Calculated properties

## Si0.5Ge0.5(100)-(2×1), with one Cl on each dimer atom, one impact of a neutral 15 eV Ar atom, incident along the normal, aimed at a point 0.1 Å from the middle of the widest gap between the top atoms, on a line that passes 1.85 Å from Ge 1.2 Å below the top and 0.23 Å from Ge 2.5 Å below the top, slab at 0 K
r2SCAN molecular dynamics results
remark: one trajectory, not a mean
max. Ar depth relative to the highest host atom (positive below, negative above): 0.91 Å
minimum over time of the distance from the projectile to the nearest Cl atom: 2.67 Å
minimum over time of the distance from the projectile to the nearest Ge atom: 1.85 Å
minimum over time of the distance from the projectile to the nearest Si atom: 3.30 Å
peak recoil kinetic energy of any single Si atom in the slab: 0.36 eV
peak recoil kinetic energy of any single Ge atom in the slab: 3.65 eV

## the reaction H2* → 2 H* on Ir(211) precovered with 9.1 O per nm², 1.09 nm² cell
harmonic transition-state theory on rev-vdW-DF2 results
remark: this method missed its lab check on clean surfaces' barriers; a pose with a barely broken bond is lower; an adsorbed state may be short-lived; the layer has a lower arrangement that the search missed; the search may have missed a lower arrangement of the layer; the saddle is mainly another motion than the bond's breaking
200 °C forward rate constant, log10(k/s⁻¹): 10.4
300 °C forward rate constant, log10(k/s⁻¹): 10.6
400 °C forward rate constant, log10(k/s⁻¹): 10.8

## the gas-phase dissociative electron attachment e⁻ + Co(CO)2(NO)(NCMe) → Co(CO)(NO)(NCMe)⁻ (rearranged) + CO, NCMe: acetonitrile
PBE0-D3(BJ)//ωB97X-D3(BJ) results
remark: not checked against measurements; the double hybrid and the other functionals disagree
thermodynamic threshold energy at 0 K: 0.21 eV

## the reaction Ta(CH3)3Cl2(g) + 35/4 SiH2Cl2(g) → TaSi2(s) + 15/4 SiCl4(g) + 3 SiH3CH3(g) + 2 H2(g) + 9/2 HCl(g)
r2SCAN+rVV10//rev-vdW-DF2 results
remark: this method missed its lab check, putting depositions too far uphill
E_elec(products) − E_elec(reactants): 0.28 eV
ΔG at 200 °C with each gas at 1 bar: -1.06 eV
ΔG at 300 °C with each gas at 1 bar: -1.31 eV
ΔG at 400 °C with each gas at 1 bar: -1.56 eV

## GeSe with an amorphous structure, reaction Ge-Ge + NH3 → Ge-NH2 + H-Ge of one molecule with one Ge-Ge bond, via the lowest-energy TS located among the bonds studied
rev-vdW-DF2 on r2SCAN+rVV10 geometries results
remark: barely checked against measurements; a learned potential made the glass; probably about 0.2 eV too low, to judge by coupled cluster on molecules
reaction barrier measured from the molecule's most stable state beside the bond: 1.11 eV

## wurtzite AlN in P63mc, #186, defect pair of a zinc-for-aluminum substitution and a zirconium-for-aluminum substitution (Zn_Al–Zr_Al), charge +1, spin 1/2, about Cs symmetry, nucleus: Zr with 5 N at 2.03 to 2.93 Å, part of the defect, 4.98 Å from the atom with the most spin
HSE06 results
remark: the isotropic part lacks core polarization
Zr-91 spin-dipolar hyperfine constant A_dip (A∥ = A_iso + 2A_dip): -1.22 MHz

## 4H-SiC in P63mc, #186, defect pair of a germanium-for-silicon substitution and an interstitial hydrogen atom (Ge_Si–H_i), at the k site of Si, total magnetic moment 1 μ_B for q = 0 and 0 μ_B for q = -1
DD-r2SCAN results
remark: one charge is never the lowest (negative U); the pair isn't bound at some charges; such values missed their lab check
Franck–Condon energy E_FC in final charge state 0, from the ground-state geometry of initial charge state -1: 0.65 eV
Huang–Rhys S of the final charge state 0 after a vertical transition at the geometry of charge state -1: 9.8
ħω_eff, charge state q = 0, along the 0/-1 configuration coordinate: 62 meV
Franck–Condon energy E_FC in final charge state -1, from the ground-state geometry of initial charge state 0: 0.72 eV
Huang–Rhys S of the final charge state -1 after a vertical transition at the geometry of charge state 0: 10
ħω_eff, charge state q = -1, along the 0/-1 configuration coordinate: 68 meV

## aqueous [TaO(C2H3O2)2(OH)2(H2O)]⁻, distorted octahedral, singlet, ligand bound by 2 carboxyl O; ligand, in any protonation state: acetate
ωB97M-V/SMD//B3LYP-D4 with no outer waters results
lowest Ta–O(carboxyl) Wiberg bond index: 0.30
largest Wiberg index of the Ta–O bonds to carboxyl donor atoms: 0.48
Wiberg bond index (WBI) of the Ta–oxo bond: 1.70
smallest Ta–O(hydroxide) Wiberg bond index (WBI): 0.83
maximum Ta–OH Wiberg bond index: 0.84
Wiberg bond index for Ta–O(aqua): 0.38

## the reaction CH2NC* → CHNC* + H* on Al/Ru-terminated RuAl(110)
r2SCAN+rVV10//rev-vdW-DF2 results
remark: not checked against measurements; the slab's lower magnetic state isn't used
reaction energy with each species adsorbed separately: -0.30 eV

## polar orthorhombic (Pca21) ZrO2 with Ga on 6.25% of the cation sites and compensating vacancies on 1.56% of the O sites, polar-phase (001) in-plane lattice, ε_∥ = +1%, this phase in its lowest-energy epitaxial orientation, single quasirandom Zr30Ga2O63 supercell
LDA results
remark: not checked against measurements
calculated energy band gap (counting any defect levels): 3.56 eV

## the reaction O2* → 2 O* on Rh(211) precovered with 1.7 hfac per nm², 1.78 nm² cell, hfac: hexafluoroacetylacetonate
r2SCAN+rVV10//rev-vdW-DF2 results
remark: the same calculation in rev-vdW-DF2 missed its lab check on clean surfaces' barriers; the layer has a lower arrangement that the search missed; the search may have missed a lower arrangement of the layer; the slab's lower magnetic state isn't used; the clean surface's cell may differ in width
coverage-induced shift of the transition-state energy from its clean-surface value, both relative to the gas phase: 0.20 eV

## 4-atom antimony cluster adsorbed on the α-cristobalite SiO2(101) surface bearing 2.4 trimethylsiloxy and 2.4 OH groups per nm², lowest-energy structure found, unreacted with the surface
HSE06+D3(BJ)//r2SCAN+rVV10 results
remark: the same calculation in r2SCAN+rVV10 missed its lab check; may include a change of the surface itself
binding energy per atom relative to free atoms (positive = bound): 2.46 eV